Computed values

| crystal | case | method | number of tail bonds in the gauche conformation [per cell] | average number of bonds to the surface [per molecule] | average O(molecule)–Zr(surface) bond distance [Å] |
|---|---|---|---|---|---|
| bare monoclinic ZrO2(-111) | ordered monolayer of the phosphonic acid C6H6F9O3P (R-PO(OH)2 → RPO3H* + H*, R = 1H,1H,2H,2H-perfluorohexyl, H* on a surface anion), 3.38 molecules per nm², 3 per cell | rev-vdW-DF2 | 0 | 2 | 2.23 |